First-principles data

r2SCAN+rVV10 run on HfS2 [R-3m], sheet, 1 layer finished: electron affinity = 5.1 eV
DFT-LDA run on Mg3SSe2 [Immm, No. 71], (100) slab, slab thickness = 7.6 Å finished: electron affinity = 4.0 eV
HISS run on trirutile-type lithium hexafluorogermanate, (001) slab, slab thickness = 8.8 Å finished: electron affinity = 1.1 eV
TM run on SrHN [Cmcm, No. 63], (110) slab, slab thickness = 12.0 Å finished: electron affinity = 1.8 eV
SOGGA run on perovskite LuGaO3 [Pnma], (100) surface, 11.0 Å film finished: electron affinity = 3.6 eV
r2SCAN+rVV10 run on Tl2CO3 (thallium(I) carbonate) [C2/m, No. 12], (001) slab, slab thickness = 12.8 Å finished: electron affinity = 2.7 eV
r2SCAN+D4 run on SiAs (silicon arsenide), neutral vacant Si site (Va(Si)) (site 2 of 3) in a sheet, simulation box of 36 atoms finished: electron affinity = 4.7 eV
DFT (PBEsol) run on LaTlSSe [R3m], (11-20) surface, 4.3 Å film finished: electron affinity = 2.4 eV
PBEsol+D3(BJ) run on KBS2 (potassium metathioborate) [R-3c, No. 167], (11-20) slab, slab thickness = 7.8 Å finished: electron affinity = 1.0 eV
HSEsol run on YScSb2, (001) thin film, slab thickness ca. 8 Å, Miller indices {110} in the underlying cubic lattice, P substitution at the outermost Sb positions finished: electron affinity = 3.2 eV
HSE06 hybrid DFT run on Rb2RuI6 [Fm-3m, No. 225], (111) slab, slab thickness = 19.1 Å finished: electron affinity = 5.0 eV
HSE12 run on CaTlI3, substitutional Hg impurity at the Tl site (Hg(Tl)) in a sheet, on 1 of 6 sublattice sites (remark: doubtful) finished: electron affinity = 4.5 eV
HISS run on Fe2P2O7 (iron(II) pyrophosphate), (010) thin film, ~12 Å thick (remark: doubtful) finished: electron affinity = 2.1 eV
r2SCAN+D3(BJ) run on VAlO3 [P21/m, No. 11], (100) slab, slab thickness = 19.6 Å (remark: not the ground state) finished: electron affinity = 4.1 eV
DFT-LDA run on KSrRhH6 [F-43m, No. 216], (110) slab, slab thickness = 10.8 Å finished: electron affinity = 2.3 eV
HLE16 run on UO3 (uranium(VI) oxide) [P212121, No. 19], (100) slab, slab thickness = 5.2 Å finished: electron affinity = 8.1 eV
r2SCAN+SOC run on AgTlI2 [I4/mcm], (100) surface, 4.1 Å film finished: electron affinity = 3.6 eV
r2SCAN meta-GGA run on NaGaAs [C2/m], (001) surface, 14.2 Å film finished: electron affinity = 2.3 eV
HSE06 hybrid DFT run on Ag3MnF7 [Cm, No. 8], (010) slab, slab thickness = 3.5 Å (remark: doubtful: this k-mesh is coarse for a metal) finished: electron affinity = 4.4 eV
GAM run on AgZnPS4 [I-4, No. 82], (100) slab, slab thickness = 5.7 Å finished: electron affinity = 3.4 eV
vdW-DF3-opt1 run on Rb3Cd2Cl7 [I4/mmm, No. 139], (001) slab, slab thickness = 13.1 Å finished: electron affinity = 3.7 eV
r2SCAN meta-GGA run on Cd2OS [I-42d, No. 122], (110) slab, slab thickness = 3.9 Å finished: electron affinity = 4.1 eV
DFT (PBEsol) run on ordered In0.4Al0.6P0.4As0.6 [C2, No. 5], (100) slab, slab thickness = 13.6 Å finished: electron affinity = 3.7 eV
DFT-LDA run on ordered PbSnS0.5Se1.5 [P4mm, No. 99], (110) slab, slab thickness = 14.9 Å finished: electron affinity = 4.0 eV